DFT results

Ta6LaCs2O3Br15 (space group P-31c, #163)
functional: r2SCAN+rVV10
calculated E_g (direct): 1.48 eV
calculated SOC-corrected band gap: 1.34 eV